PBEsol on r2SCAN+rVV10 geometries gives perovskite BaTiO$_{3}$:Si (1 Si_Ti per 8 f.u.) (stress-free, space group Cm, pseudocubic axes a ≤ b ≤ c) (remark: not checked against measurements; functionals give different forms of the perovskite cell) an a-axis Born effective charge averaged over the Si atoms of 4.41 e, an average Si Born charge Z* parallel to b of 4.13 e and an average O Born charge Z* parallel to b of -2.71 e.